Computed values

With RPBE, we obtain for Ti diffusion along the Σ3 (112)[1-10] symmetric tilt grain boundary in bcc W (remark: the same calculation in r2SCAN missed its lab check) an energy of the substitutional Ti above the most stable state of Ti there of 0.00 eV and an energy of the pair of substitutional Ti and a vacancy on W sites above the most stable state of Ti there of 2.82 eV.
With PBEsol, we obtain for Ti diffusion along the coincidence interface of Ir(111) with Ti-terminated TiN(111) (16:13 surface unit cells, twist angle 13.9°, in-plane strain in TiN of 0.8% and 0.8%) (remark: the same calculation in r2SCAN missed its lab check; an idealized interface) an energy of the substitutional Ti above the most stable state of Ti there of 0.00 eV.